Computed values

| Formula | Symmetry | Theory | Volume [Å³/atom] |
|---|---|---|---|
| Ba2SrCl6 | No. 71 | r2SCAN meta-GGA | 31 |